{"formula": "HfAu₃", "sg": "Pmmn, orthorhombic", "xc": "r²SCAN", "bulk modulus [GPa]": 168}